formula & system & method & remark & mean Bader charge of the Si bonded to it (before the kick) [e] \\
\hline
slab of Si0.5Ge0.5(100)-(2×1) with each dimer atom capped by a single H and HCl subsequently added at an areal density of 2.4 nm⁻² & recoil ejection of Cl from the surface, kick along the outward normal to the Cl atom, which has 1 Cl-Si bond to the surface and is outermost, 1.22 nm² cell at 0 K & r2SCAN & Bader's method divides the host's own bonds unreliably & 2.14 \\
(111) face of silicon with F at a coverage of 0.9 nm⁻² substituting for Cl in an original termination of one Cl per outermost atom & recoil ejection of F from the surface, kick along the outward normal to the F atom, which has 1 F-Si bond to the surface and lies 0.46 Å below the highest atom, 1.15 nm² cell at 0 K & r2SCAN & Bader's method divides the host's own bonds unreliably & 0.77 \\